Computed values

At the DFT (r2SCAN) level, Sr3As2P (space group P-62m) shows a formation energy of -1.29 eV/atom.
At the MACE-MPA-0 (machine-learned potential) level, AgGaSe2 (space group P-4m2) shows an energy relative to the I-42d structure of 31.68 meV/atom.
According to DFT-PBEsol, Sc2SeP (space group P63/mmc) has a volume of 19.0 Å³/atom.
According to DFT (LDA), CaBi2SO3 (space group Cm) has a formation energy of -1.54 eV/atom.